DFT results

1. cubic antiperovskite Sr3SiO: MACE-MPA-0 (machine-learned potential) formation energy -1.35 eV atom⁻¹